Computed values

transition-state theory on optB88-vdW//r²SCAN+rVV10 (no better than guessing on published processes) gives the initial uptake of Mo(C6H6)2 after the inhibitor (dimethylamino)trimethylsilane (100 Pa; a full layer wherever it stays) on bare TiN(100) versus amorphous SiO2 with 4.1 OH per nm² (p_precursor = 10 Pa) (remark: r2SCAN+rVV10 missed its lab check on sticking probabilities; first steps on ideal surfaces, not a film's selectivity; one patch of a glass that a learned potential made; the slab has a lower form; this approach missed its lab check on selectivity; uptake on SiO2 is rough) a log₁₀(r(TiN(100))/r(SiO2)), T = 150 °C of 27.9.